When the aqueous equilibrium [WO(C4H4O6)(OH)2(H2O)] ⇌ [WO2(C4H4O6)(OH)]⁻ + H2O + H⁺ (ligand, in any protonation state: L-tartrate) is calculated with ωB97M-V/SMD//B3LYP-D4 with no outer waters and a literature proton hydration energy (remark: this method missed its lab check; the method's mean absolute error on like measurements is 4.1 log units), the pKa at 25 °C is -3.1 and the standard Gibbs energy of reaction at 25 °C is -17.8 kJ/mol.

When VOCl2(OH)(H2O)2(aq) = VO2Cl2⁻ + 2 H2O + H⁺ is calculated with PBE0-D3(BJ)/SMD//B3LYP-D4 with 12 explicit outer waters (remark: the same calculation in ωB97M-V/SMD missed its lab check; the method's mean absolute error on like measurements is 2.2 log units; a species may have a lower form), the pKa at 25 °C is -4.0.